DFT results

| formula | symmetry | case | functional | remark | result |
|---|---|---|---|---|---|
| cubic Sr2NiWO6 | Fm-3m | -2.4% biaxial strain in the (111) plane | DFT-PBEsol | doubtful | CBM effective mass 0.64 m_0 |
| Ni₂BaGeAs | C2/m | +2% uniaxial strain along [010], other dimensions held | DFT-PBEsol | - | mean NN distance 2.508 Å; smallest first-neighbour distance of barium 3.260 Å; first-shell Ba bond distance (max.) 3.775 Å |
| YNaAsBr | R3m | -1% biaxial strain in the (0001) plane | DFT-HSE06 | - | theoretical minimum direct band gap 2.804 eV |
| Ta3V7Ge6 | P-62m | +3% biaxial strain in the (10-10) plane | DFT-PBE | - | theoretical band-gap energy 0.00 eV |
| Ga5AlN6 | P3m1 | -3.6% biaxial strain in the (10-10) plane | DFT-r2SCAN | - | ε(0) 9.1 |
| WO₂Se | P4/mmm | - | DFT-PBE | without LO-TO splitting | highest phonon wavenumber at q = 0 (without LO–TO splitting) 589 cm⁻¹ |
| ScInSi2O7 | C2 | - | SevenNet-0 (machine-learned potential) | without LO-TO splitting | highest phonon wavenumber at q = 0 (without LO–TO splitting) 1106 cm⁻¹ |
| NaCuSe (sodium copper selenide) | P4/nmm | +2.4% biaxial strain in the (110) plane, other dimensions held | DFT-PBE | without LO-TO splitting | highest phonon wavenumber at q = 0 (without LO–TO splitting) 167 cm⁻¹ |
| Ge2N2O | Cmc21 | -3.6% biaxial strain in the (100) plane, other dimensions held | DFT-PBEsol | - | theoretical band-gap energy 2.80 eV |
| Pt-Zn-Sn compound Pt₃Zn₃Sn₂ | P6̄m2 | +3% biaxial strain in the (0001) plane | DFT-PBEsol | doubtful | density of states N(E) averaged over approximately EF ± 0.2 eV 0.408 states/eV per atom |
| C15 TiCo2 | Fd-3m | -3% uniaxial strain along [001] | EAM (force field) | - | energy relative to the unstrained structure 5.564 meV atom⁻¹; stress along the uniaxial loading direction (positive for tension) -4.416 GPa |
| Hf₂ZrSnO₈ (hafnium zirconium tin oxide) | P1 | - | DFT-PBEsol | - | unit cell dimension a 5.105 Å; lattice parameter b 5.125 Å; c-axis lattice parameter 5.364 Å; density ρ 8.300 g/cm3; mean NN distance 2.041 Å; smallest first-neighbour distance of zirconium 2.041 Å |